DFT results

compound; symmetry; method; average distance from Ta to its 12 nearest neighbors [Å]; average distance from Nb to its 12 nearest neighbors [Å]
Ta2NbOs3Rh6; C2/m; r2SCAN; 2.742; 2.743